Crystal & Case & Theory & Remark & Result \\
\hline
adsorbate-free rutile-type SnO$_{2}$(110) & ordered monolayer of the phosphonic acid C4H11O3P (R-PO(OH)2 → RPO3H* + H*, R = butyl, H* on a surface anion), molecular coverage 3.11 nm⁻², 2 per periodic cell & r²SCAN+rVV10 on rev-vdW-DF2 geometries & this kind of calculation missed its lab check; sensitive to the slab's thickness; such changes were mostly too negative; a proton has passed between the heads, so the equation gives their average form & coating-induced vacuum level shift without band bending -1.63 eV \\
unmodified aluminum (111) & ordered monolayer of the phosphonic acid C7H9O3P (R-PO(OH)2 → RPO3H* + ½ H2, R = benzyl), molecular coverage 4.84 nm⁻², 2 per periodic cell & r²SCAN+rVV10 on rev-vdW-DF2 geometries & this kind of calculation missed its lab check; such changes were mostly too negative; a thicker slab binds a little more weakly & work function change upon coating -1.80 eV \\
bare Cu(100) & ordered monolayer of the amine C6H7N (R-NH2 → RNH2*, R = phenyl), 5.26 molecules per nm², 2 per cell & r²SCAN+rVV10 on rev-vdW-DF2 geometries & this kind of calculation missed its lab check; such changes were mostly too negative; not every molecule is bonded to the surface & work function change upon coating -1.62 eV \\
bare tetragonal SrTiO3(001), TiO2-ended & ordered monolayer of the thiol C4H10S (R-SH → RS* + H*, R = butyl, H* on a surface anion), molecular coverage 4.95 nm⁻², 3 per periodic cell & optB88-vdW on rev-vdW-DF2 geometries & this kind of calculation missed its lab check; such changes were mostly too negative; protons moved, so the layer isn't quite the equation's product & coating-induced vacuum level shift without band bending -0.27 eV \\